DFT results

PdK₂H₆ in Fm3̄m / r²SCAN (remark: without LO-TO splitting) / top zone-centre optical mode: 1975 1/cm
GaAlCu₄S₆ in Cm / HSE / volume: 18 Å³/atom
BiIn₂SbS₆ in Pmn2₁ / GGA-PBEsol / volume: 23 Å³/atom
KNaIn2I2Br2 in P2/m / GGA-PBEsol (remark: doubtful: the cell and its end members may not have kept one structure) / energy relative to the composition-weighted average of KNaIn₂I₄ and KNaIn₂Br₄ in their P2/m forms: 9.662 meV per atom
Sn₂Li₂AgCsS₄ in Cm, on the lattice of CsKLi2Sn2S4 / MACE-MPA-0 (machine-learned potential) / minimum optical phonon frequency ω_min at the Γ point (imaginary modes negative): 21.53 1/cm
Al4GeO8 in C2/m, -2% uniaxial strain along [100] / GGA-PBEsol / total (electronic + ionic) dielectric constant: 9
Ni₅SiAs in P4/mmm / GGA-PBEsol / volume: 11 Å³/atom
CaH₂ in Fm3̄m / HSE12 / theoretical minimum vertical band gap: 4.581 eV